First-principles data

1. ScAl₃O₆ (R3), substitutional Zr impurity at the Sc site (ZrSc), site fraction 1/4: WC net spin moment of the cell 1 μB, largest spin moment on one atom 0.383 μB
2. Bi3V3N8 (Pm), neutral Bi vacancy (site 3 of 3), 28-atom cell: PBE (remark: doubtful: the moment doesn't fit the electron count, so bands are partly filled on this k-mesh) net spin moment of the cell 2.332 μB, largest spin moment on one atom 0.547 μB
3. LiAg₃I₄ (P-43m), substitutional Pd impurity at the Li site (PdLi), site fraction 1/4: PBE (remark: doubtful) net spin moment of the cell 1 μB
4. YSc₃AlN₅ (Imm2), substitutional C impurity at the N site (CN) (site 2 of 5), doped with 10% carbon: PBEsol (remark: doubtful: the moment doesn't fit the electron count, so bands are partly filled on this k-mesh) net spin moment of the cell 0.603 μB, largest spin moment on one atom 0.177 μB
5. LiMnF3 (P6322), neutral F interstitial, 30-atom cell: SCAN (remark: not the ground state) net spin moment of the cell 29 μB, largest spin moment on one atom 4.631 μB
6. GeSi3 (R3m), neutral Si vacancy (next to 4 Si), 28-atom cell: LDA (remark: doubtful) net spin moment of the cell 0.219 μB, largest spin moment on one atom 0.032 μB
7. cuprite (dicopper oxide), substitutional F impurity at the O site (FO), doped with 12.5% fluorine: PBE (remark: doubtful) net spin moment of the cell 0.171 μB, largest spin moment on one atom 0.008 μB
8. SiC (carborundum) (R3m), neutral Si vacancy (VSi), 54-atom simulation cell, -1% equibiaxial strain parallel to (111): PBE (remark: doubtful) net spin moment of the cell 0.222 μB, largest spin moment on one atom 0.187 μB